{"compound": "aqueous conversion of [Cu(H2P2O7)(H2O)2]⁻ (distorted T-shaped, singlet, ligand bound by 1 phosphoryl O, protonated at phosphoryl O ×2) to [Cu(H2P2O7)(H2O)]⁻ (T-shaped, singlet, ligand bound by 2 phosphoryl O, protonated at phosphoryl O ×2)", "system": "balanced by liquid water; ligand, in any protonation state: pyrophosphate", "method": "PBE0-D3(BJ)/SMD//B3LYP-D4 with no outer waters", "remark": "not checked against measurements", "standard Gibbs energy change at 25 °C [kJ/mol]": -5.8}
{"compound": "aqueous conversion of [Cd(C2O4)2(H2O)2]²⁻ (distorted octahedral, singlet, ligand bound by 4 carboxyl O) to [Cd(C2O4)2(H2O)]²⁻ (trigonal bipyramidal, singlet, ligand bound by 4 carboxyl O)", "system": "balanced by liquid water; ligand, in any protonation state: oxalate", "method": "ωB97M-V/SMD//B3LYP-D4 with no outer waters", "remark": "not checked against measurements", "standard Gibbs energy change at 25 °C [kJ/mol]": -0.3}